Within non-spin-polarized r2SCAN+rVV10//rev-vdW-DF2 in VASP, the reaction Rh(EtCp)* → Rh* + (EtCp)* on Rh(211) (remark: the same calculation in rev-vdW-DF2 missed its lab check; these minima needn't be the lowest) is found to have a forward barrier height from the neighbouring reactant-side minimum to the transition state of 0.058 eV and a transition-state energy relative to the local minimum just after it on the reaction path of 0.319 eV.
Within non-spin-polarized r2SCAN+rVV10//rev-vdW-DF2 in VASP, the CHCHCHC* → CCHCHC* + H* step on an IrAl(110) slab (remark: the same calculation in rev-vdW-DF2 missed its lab check; these minima needn't be the lowest) is found to have a forward barrier height from the neighbouring reactant-side minimum to the transition state of 0.273 eV and a transition-state energy relative to the local minimum just after it on the reaction path of 0.464 eV.
CHCHO* → HCO* + CH* on Ru(0001) was studied in non-spin-polarized r2SCAN+rVV10//rev-vdW-DF2 (remark: the same calculation in rev-vdW-DF2 missed its lab check; these minima needn't be the lowest), where its forward barrier height from the neighbouring reactant-side minimum to the transition state equals 0.393 eV and its transition-state energy relative to the local minimum just after it on the reaction path equals 0.665 eV.
Within non-spin-polarized r2SCAN+rVV10//rev-vdW-DF2, the reaction cyclo[C(C)CCHCHCH]* → cyclo[CCCHCHCH]* + C* on NiAl(110) (remark: the same calculation in rev-vdW-DF2 missed its lab check; these minima needn't be the lowest) is found to have a forward barrier height from the neighbouring reactant-side minimum to the transition state of 0.882 eV and a transition-state energy relative to the local minimum just after it on the reaction path of 0.315 eV.
SiFN(CH3)2(a) → N(CH3)2(a) + SiF(a) at the IrSi(011) surface was studied in non-spin-polarized r2SCAN+rVV10//rev-vdW-DF2 (remark: the same calculation in rev-vdW-DF2 missed its lab check; these minima needn't be the lowest), where its forward barrier height from the neighbouring reactant-side minimum to the transition state equals 0.508 eV and its transition-state energy relative to the local minimum just after it on the reaction path equals 0.214 eV.
Within non-spin-polarized r2SCAN+rVV10//rev-vdW-DF2, the reaction MoF2* → MoF* + F* on β-Mo2N(001) (remark: the same calculation in rev-vdW-DF2 missed its lab check; these minima needn't be the lowest) is found to have a forward barrier height from the neighbouring reactant-side minimum to the transition state of 0.376 eV and a transition-state energy relative to the local minimum just after it on the reaction path of -0.006 eV.
the reaction CH2C(CH2)N* → CH2CN* + CH2* on NiSi(111) was studied in non-spin-polarized r2SCAN+rVV10//rev-vdW-DF2 in VASP (remark: the same calculation in rev-vdW-DF2 missed its lab check; these minima needn't be the lowest), where its forward barrier height from the neighbouring reactant-side minimum to the transition state equals 1.089 eV and its transition-state energy relative to the local minimum just after it on the reaction path equals 0.227 eV.
cyclo[C(CHCH)CHCHCHCHCH]* + * → cyclo[C(CCH)CHCHCHCHCH]* + H* over Mo(110) was studied in non-spin-polarized r2SCAN+rVV10//rev-vdW-DF2 in VASP (remark: the same calculation in rev-vdW-DF2 missed its lab check; these minima needn't be the lowest), where its forward barrier height from the neighbouring reactant-side minimum to the transition state equals 0.241 eV and its transition-state energy relative to the local minimum just after it on the reaction path equals 1.223 eV.
the Al(C2H5)Cl* → Al(C2H5)* + Cl* step on a RuAl(100) slab was studied in non-spin-polarized r2SCAN+rVV10//rev-vdW-DF2 in VASP (remark: the same calculation in rev-vdW-DF2 missed its lab check; these minima needn't be the lowest), where its forward barrier height from the neighbouring reactant-side minimum to the transition state equals 0.733 eV and its transition-state energy relative to the local minimum just after it on the reaction path equals 0.082 eV.
Al(CH3)2ClF(a) → Al(CH3)ClF(a) + CH3(a) at the Al3Ta(110) surface was studied in non-spin-polarized r2SCAN+rVV10//rev-vdW-DF2 in VASP (remark: the same calculation in rev-vdW-DF2 missed its lab check; these minima needn't be the lowest), where its forward barrier height from the neighbouring reactant-side minimum to the transition state equals 0.494 eV and its transition-state energy relative to the local minimum just after it on the reaction path equals 1.083 eV.
Within non-spin-polarized r2SCAN+rVV10//rev-vdW-DF2 in VASP, the reaction SiHN(CH3)2* → N(CH3)2* + SiH* on HfSi(210) (remark: the same calculation in rev-vdW-DF2 missed its lab check; these minima needn't be the lowest) is found to have a forward barrier height from the neighbouring reactant-side minimum to the transition state of 0.536 eV and a transition-state energy relative to the local minimum just after it on the reaction path of 0.162 eV.
the reaction OH* → H* + O* on ε-TaN(10-11) was studied in non-spin-polarized r2SCAN+rVV10//rev-vdW-DF2 (remark: the same calculation in rev-vdW-DF2 missed its lab check; these minima needn't be the lowest), where its forward barrier height from the neighbouring reactant-side minimum to the transition state equals 0.747 eV and its transition-state energy relative to the local minimum just after it on the reaction path equals 0.836 eV.
Within non-spin-polarized r2SCAN+rVV10//rev-vdW-DF2, the reaction PO* → O* + P* on NbSi2(10-12) (remark: the same calculation in rev-vdW-DF2 missed its lab check; these minima needn't be the lowest) is found to have a forward barrier height from the neighbouring reactant-side minimum to the transition state of 0.200 eV and a transition-state energy relative to the local minimum just after it on the reaction path of 1.370 eV.
the reaction SiH2* → SiH* + H* on TaSi2(10-12) was studied in non-spin-polarized r2SCAN+rVV10//rev-vdW-DF2 (remark: the same calculation in rev-vdW-DF2 missed its lab check; these minima needn't be the lowest), where its forward barrier height from the neighbouring reactant-side minimum to the transition state equals 0.029 eV and its transition-state energy relative to the local minimum just after it on the reaction path equals 0.134 eV.
Within non-spin-polarized r2SCAN+rVV10//rev-vdW-DF2 in VASP, the surface reaction IrCl3* + B* ⟶ IrCl2* + BCl* on the Ir(111) slab (remark: the same calculation in rev-vdW-DF2 missed its lab check; these minima needn't be the lowest) is found to have a forward barrier height from the neighbouring reactant-side minimum to the transition state of 0.607 eV and a transition-state energy relative to the local minimum just after it on the reaction path of 1.344 eV.
the reaction NH2* + O* → NH* + OH* on CoSi2(110) was studied in non-spin-polarized r2SCAN+rVV10//rev-vdW-DF2 in VASP (remark: the same calculation in rev-vdW-DF2 missed its lab check; these minima needn't be the lowest), where its forward barrier height from the neighbouring reactant-side minimum to the transition state equals 0.793 eV and its transition-state energy relative to the local minimum just after it on the reaction path equals 0.092 eV.